formula	space group	case	method	remark	result	observed
Ta2SiGe	Pmmm	-	revTPSS	doubtful: it includes the strain energy of another functional's geometry	formation energy from the elements -0.25 eV/atom	-
TlZn2Nb	P4/mmm, No. 123	-	MS-B86bl	-	electronic density of states near the Fermi level (within about 0.2 eV) 0.238 states/eV per atom; average v_F 6.838 10⁵ m/s	-
FeS6F2	P-1, No. 2	spins alternating (001) planes	r²SCAN0	-	maximum site-projected spin moment 3.707 Bohr magnetons	-
NiRu5Si6	C2/m, No. 12	-	MACE-MPA-0 (machine-learned potential)	-	formation energy from the elements -0.54 eV/atom	-
Al2CuAgS4	I-42m, No. 121	at 15 GPa	SOGGA	-	electron band mass 0.49 m_e	-
anatase HfO2	-	-	HSE06@PBE	-	theoretical E_g 6.28 eV	HfO2 (monoclinic, P21/c): band gap 5.8 eV
Ir2Pb5	C2/c	-	DFT (r2SCAN)	-	electronic density of states near the Fermi level (within about 0.4 eV) 0.501 states/eV per atom; modulus of rigidity (Hill average) 20.60 GPa; VRH Young's modulus 56.96 GPa; Voigt-Reuss-Hill Poisson ratio ν_VRH 0.382; longitudinal sound velocity v_l (polycrystalline) 2.811 km/s; polycrystalline transverse sound velocity 1.227 km/s	-
ZnAuNi2	P4/mmm, No. 123	at 5 GPa	DFT (r2SCAN)	-	electronic density of states near the Fermi level (within about 0.2 eV) 0.743 states/eV per atom; average v_F 3.182 10⁵ m/s; degree of spin polarisation around E_F -69.07 %; maximum site-projected spin moment 0.373 Bohr magnetons	-
Sc2SbSe	R-3m, No. 166	-	MACE-MPA-0 (machine-learned potential)	-	formation energy from the elements -1.27 eV/atom	-
PdTlCsSe2	Imm2, No. 44	-	MACE-MPA-0 (machine-learned potential)	without LO-TO splitting	highest phonon wavenumber at q = 0 (without LO–TO splitting) 210 1/cm	-
MoZrPdSe6	P3m1, No. 156	-	rVV10	-	atomic volume 23.0 Å³ per atom	-
VNb2ZrN4	P2/m, No. 10	spins alternating (001) planes	DFT (r2SCAN)	-	electronic density of states near the Fermi level (within about 0.4 eV) 0.499 states/eV per atom; maximum site-projected spin moment 1.927 Bohr magnetons; energy relative to the ferromagnetically initialized configuration 68.36 meV per V atom	-
TiNBr	R-3m	-	TASK	-	theoretical E_g 1.04 eV	-
C12H8N2Te4	P-1, No. 2	at 1 GPa	r²SCAN+D3(BJ)	-	d_max from Te to its first coordination shell 2.060 angstrom; change in cell volume -4.856 %	-
PbNi4Ca4	C2/m, No. 12	-	HISS	-	atomic volume 21.8 Å³ per atom	-
Rb6H4ClF	C2/m, No. 12	-	GW (G0W0@r²SCAN)	-	theoretical minimum direct band gap 5.795 eV	-